At the HSE06-D3(BJ)//r²SCAN+rVV10 with a ωB97M-V cluster correction level, the etch step H(g) → H (on the site's own Si), with the surface's Ge-Si parted (the first reaction of H• near the Si-Si back bond of (*Ge)(*Si)(*SiH)SiH; Ge in place of one of the site's Si neighbours) on Si(100) 2×1 with both atoms of every dimer bearing one H (1.18 nm² surface cell) (remark: not checked against measurements) shows a ΔE from the separated reactants to the product of -1.14 eV.

According to r2SCAN meta-GGA, Ir in an interstitial position in m-hafnium dioxide (net charge -1 e) has a q<sub>Bader</sub>(Hf) for one atom 4.6 Å from the defect center of 2.64 e and a q<sub>Bader</sub>(Hf) for one atom 4.8 Å from the defect center of 2.64 e.

At the RPBE level, CaNi<sub>2</sub>P<sub>2</sub> in I4/mmm, no. 139 (remark: not checked against measurements) shows a λ<sub>ep</sub> of 0.266, a λ<sub>tr</sub> (∥ a) of 0.326, a transport electron-phonon coupling constant λ<sub>tr</sub> along c of 0.238 and a logarithmic mean phonon energy, ω<sub>log</sub> of 20.8 meV.

At the HSE06 (partly with r²SCAN force constants) + T-matrix and Boltzmann transport level, Y on Al's site in α-Al2O3 in R-3c (neutral, 1e20 defects/cm³) (remark: the same calculation in r2SCAN missed its lab check) shows an average phonon-defect scattering rate at 2 THz of 1.4 ns⁻¹, an average phonon-defect scattering rate at 3 THz of 19 ns⁻¹, an average phonon-defect scattering rate at 4 THz of 230 ns⁻¹, an average phonon-defect scattering rate at 6 THz of 140 ns⁻¹, an average phonon-defect scattering rate at 8 THz of 120 ns⁻¹ and an average phonon-defect scattering rate at 12 THz of 160 ns⁻¹.

At the PBEsol (partly with r²SCAN force constants) + T-matrix and Boltzmann transport level, a F dopant on an As site in c-boron monoarsenide (charge state 0, optimized geometry with off-center F, 1E20 defects/cc) (remark: the same calculation in r2SCAN missed its lab check; from a small supercell, whose images affect the defect strongly) shows a lattice contribution to thermal conductivity at room temperature including boundary scattering with L<sub>b</sub> = 20 nm of 15.2 W/(m·K), a lattice contribution to thermal conductivity at room temperature including boundary scattering with L<sub>b</sub> = 100 nm of 31.5 W/(m·K) and a lattice contribution to thermal conductivity at room temperature including boundary scattering with L<sub>b</sub> = 1000 nm of 50.2 W/(m·K).

According to optB88-vdW//rev-vdW-DF2, C<sub>6</sub>H<sub>6</sub> adsorbed on the Si-terminated C54-TiSi<sub>2</sub>(111) surface precovered with 17.6 Si atoms/nm² (surface cell area 1.82 nm²) (remark: the same calculation in rev-vdW-DF2 missed its lab check on clean surfaces; the layer is metastable; the clean surface's cell may differ in width) has an E<sub>ads</sub> − E<sub>ads</sub>(clean surface), positive if weaker of 0.01 eV.

According to HSE06 hybrid DFT, a native C interstitial in 3C-carborundum (charge-state-specific ground-state geometry) (remark: not checked against measurements) has a (+2/+1) charge transition level above the VBM at -1.5% hydrostatic volume change of 1.046 eV, a (+2/+1) charge transition level above the VBM at +1.5% hydrostatic volume change of 1.018 eV, a charge transition level ε(+2/+1) relative to the VBM at -2% biaxial strain in the (001) plane, most favorable defect orientation of 0.879 eV, a charge transition level ε(+2/+1) relative to the VBM at +2% biaxial strain in the (001) plane, most favorable defect orientation of 0.654 eV, a (+2/+1) charge transition level above the VBM at -1% strain under uniaxial stress along [110], most favorable defect orientation of 0.944 eV and a (+2/+1) charge transition level above the VBM at +1% strain under uniaxial stress along [110], most favorable defect orientation of 0.933 eV.

At the HSE06-D3(BJ)//r²SCAN+rVV10 level, the etch step *AlF + *NH + HF(g) + H2O(g) → *AlF-F + *NH-H + H2O(g) (HF splitting its H-F bond over AlF and NH, with H2O as the proton's relay) on AlN(10-10) with each surface Al terminated by one F and each surface N by one H (0.93 nm² surface cell) (remark: not checked against measurements) shows an energy of co-adsorption of both molecules prior to reaction (exothermic negative) of -1.12 eV, a ΔE (separated reactants → separated products) of 1.01 eV, an energy change on forming the adsorbed products from the separated reactants of 0.53 eV and a desorption energy of the gas-phase product of 0.48 eV.

According to r2SCAN meta-GGA, ruthenium monoaluminide in Pm-3m, no. 221 ((110) biaxial tension, equal in-plane strains, zero out-of-plane normal stress) (remark: run without spin, though a magnetic state lies lower at the highest stress) has an average biaxial true stress at 0.8% equibiaxial strain of 3.28 GPa, an average biaxial true stress at 2% equibiaxial strain of 7.72 GPa, an average biaxial true stress at 4% equibiaxial strain of 14.0 GPa and an average biaxial true stress at 6% equibiaxial strain of 18.8 GPa.

According to r2SCAN meta-GGA, a Ga atom (neighbours O at 1.89, 1.93, 2.04 and 2.17 Å; H at 1.97 Å; nearest metal Ga at 2.72 Å; 1.76 Å from the defect) with the most spin in its sphere at an O vacancy holding one H (charge 0; as H on metal; the missing O was bonded to 2 Ga and 1 Zn; nearest metals Ga at 1.8 Å, Zn at 2.0 Å, Ga at 2.2 Å, Ga at 2.6 Å and Ga at 2.8 Å) in amorphous oxide of Ga and Zn in the atomic ratio 5:1 (remark: not checked against measurements; a learned potential made the glass; this method's Ga and In couplings were 30 to 70% too small in two measured radicals; the isotropic part lacks core polarization; this form is never the stable one in HSE06) has a Ga-69 isotropic HFCC of 2002 MHz, a ⁶⁹Ga principal hyperfine coupling (smallest in magnitude) of 1960 MHz, a principal ⁶⁹Ga hyperfine coupling constant of intermediate magnitude of 1961 MHz and a principal value of A(⁶⁹Ga) with the largest magnitude of 2084 MHz.

According to rev-vdW-DF2, the reaction BH2F* → BH2* + F* on Rh(111) (remark: this method missed its lab check; the path may rise further; only an estimate, as no saddle converged) has a barrier height from the adsorbed reactant to the transition state of 0.00 eV and a TS energy vs. gas-phase reactant of -0.10 eV.

According to ωB97M-V/SMD//B3LYP-D4 with no outer waters and a literature proton hydration energy, the aqueous half-reaction [MnCl4(H2O)2]⁻ + e⁻ ⇌ [MnCl4]²⁻ + 2 H2O (remark: this method missed its lab check; the method's mean absolute error on like measurements is 0.49 V) has an E⁰ vs. standard hydrogen electrode of 1.59 V.

According to r²SCAN+rVV10//rev-vdW-DF2, C<sub>2</sub>H<sub>5</sub> on the silicon-terminated IrSi(011) surface, Miller index referred to axes b < a < c (remark: the same calculation in rev-vdW-DF2 missed its lab check) has a formation energy with CH<sub>4</sub>(g) and H<sub>2</sub>(g) as reference states of 0.33 eV.

At the transition-state theory on r²SCAN+rVV10 level, the reaction CoCp2 → Co(C5H5)* + C5H5* (CoCp2 = bis(cyclopentadienyl)cobalt) on bare copper(111) (surface cell area 0.88 nm², p = 10 Pa) (remark: this method missed its lab check on sticking probabilities; a higher saddle may lie on the way; an unconfirmed saddle; with estimated vibrations) shows a log10 of the pre-exponential factor for the reaction from the adsorbed state in s⁻¹ at 250 °C of 13.3 and a log10[k(250 °C)/s⁻¹] for the adsorbed precursor state reacting of 1.8.

According to HSE06 on r²SCAN+rVV10 geometries, wurtzite AlN with Mg on 12.5% of the cation sites and Hf on 12.5% of the cation sites (stress-free, one quasi-random Al36Mg6Hf6N48 cell, lowest unconstrained path found for polarization reversal in 48 formula units) (remark: not checked against measurements) has a polarization reversal barrier of 62.6 meV per formula unit.

According to r²SCAN+rVV10, Ca-substituted m-phase Hf<sub>0.5</sub>Zr<sub>0.5</sub>O<sub>2</sub> (P21/c) with a Ca cation fraction of 3.12% and a compensating O-vacancy fraction of 1.56% (coherent with the (111) plane of the polar phase at 0% biaxial strain, in its own most stable orientation, one SQS supercell (Zr<sub>16</sub>Hf<sub>15</sub>CaO<sub>63</sub>)) (remark: the monoclinic phase is strongly distorted) has a volumetric mass density of 7.625 g/cm^3 and an effective frequency of the polar phonons of 260 1/cm.

At the DLPNO-CCSD(T)/CBS//B3LYP-D4 plus ωB97M-V/SMD solvation level, the aqueous cleavage of the Si-O bond of Si(OH)3-OCH3 (a cluster model of deposited SiO2) by HF (microsolvated by 3 extra waters, 1 mol/L etchant, associative route) (remark: this method missed its lab check; the change with temperature is unreliable) shows a log10 of the Eyring rate constant per bond (s⁻¹) at 80 °C and 1 M etchant of 0.6.

According to ωB97M-V/SMD//B3LYP-D4, the third intermediate in the aqueous cleavage of the Ge-Si bond of Ge(SiH3)F2-SiH3 (a cluster model of SiGe) by F⁻ (3 further explicit waters, etchant at 1 mol/L, associative path; at this point: with the bond broken and a new group on the center) has an intrinsic atomic orbital (IAO) charge on the Ge center of 1.43 e, an IAO charge q(Si) of the leaving atom of -0.24 e and a bond order (Wiberg) of the new Ge–O linkage of 0.42.

At the HSE06 (relaxed in HSE06) + transition-state theory with r²SCAN prefactors level, an O vacancy occupied by two H in amorphous In-Ga-Zn oxide with In:Ga:Zn = 3:1:1 (per-site values, averaged) (remark: a learned potential made the glass; not checked against measurements; a larger cell would probably lower r2SCAN's barrier at most sites) shows a common logarithm of the lowest-barrier rate per second for two H on metal sites combining into H<sub>2</sub>, q = 0, 100 °C of -1.5, a common logarithm of the lowest-barrier rate per second for two H on metal sites combining into H<sub>2</sub>, q = 0, 250 °C of 2.7 and a common logarithm of the lowest-barrier rate per second for two H on metal sites combining into H<sub>2</sub>, q = 0, 400 °C of 5.1.

At the HSE06 hybrid DFT level, a W dopant on a Ga site in gallium monoarsenide shows a zero-phonon energy for hole capture at a centre of charge 0 of 0.89 eV, a relaxation energy for hole capture in charge state 0 of 0.13 eV, a mean phonon energy of the q → q + 1 hole-capture transition with q = 0 of 24 meV, a HR factor S, lower limit (h⁺ capture, charge state 0) of 5.6, a classical barrier ΔE<sub>b</sub> for non-radiative hole capture in the 0 charge state of 1.08 eV and a luminescence peak if a centre of charge 0 captures a hole radiatively of 0.76 eV.

At the RPBE//r²SCAN+rVV10 level, the removal of one surface atom as AlO(g) on initially clean Al(110) after adsorption of 1.1 O atoms per nm² (0.90 nm² surface cell) (remark: not checked against measurements; an upper bound) shows an energy of removal at the most favourable site found, using surface ligands where any are needed of 4.37 eV.

According to r²SCAN + T-matrix and Boltzmann transport, a Sb dopant on a Zn site in zinc monoxide (defect charge +1, conc. 1E20 cm-3, w/o free-carrier scattering, directional avg.) (remark: this method missed its lab check on dopants that give free carriers; the defect's scattering is probably a little low) has a LTC at room temperature with the defect modelled solely by changes in interatomic force constants of 22.9 W/(m·K).

At the LAK on r²SCAN geometries level, a Zn atom (neighbours O at 1.88, 1.89 and 1.95 Å; H at 1.82 Å; nearest metal Ga at 3.09 Å; 1.82 Å from the defect) at interstitial H (charge 0; as H on metal; nearest metals Zn at 1.7 Å, Zn at 1.8 Å, Ga at 3.1 Å, Zn at 3.4 Å and Ga at 3.6 Å) in low-density amorphous InGaZnO<sub>4</sub> (5.53 g/cm³) (remark: a learned potential made the glass; the structure isn't a minimum in HSE06; this form is never the stable one in HSE06) shows a s-orbital spin population in the atom's PAW sphere of -0.011 electrons, an α minus β p-electron population in the atom's PAW sphere of 0.001 electrons and an atomic d spin population ρ<sub>d</sub> within the PAW radius of 0.047 electrons.

According to r²SCAN+rVV10, an M-phase (P21/c) HfO<sub>2</sub> (-111) film with 6 layers of metal ions and vacuum on both sides (bare, doped with 1 Si for Hf per 44 Å² cell, dopants in the outermost cation layer) (remark: this method missed its lab check) has an E<sub>seg</sub>(Si) relative to a mid-film site (negative means segregation is preferred) of -1.114 eV per Si.